Computed values

| formula | symmetry | system | functional | largest long-lived d-shell local moment in the paramagnetic state [μ_B] | largest instantaneous d-shell magnetic moment [μ_B] | m*/m_band |
|---|---|---|---|---|---|---|
| trigonal HfTiVTe₆ | P3m1, trigonal | +1.6% biaxial strain in the (0001) plane, other dimensions held | PBEsol+DMFT | 1.620 | 2.330 | 2.423 |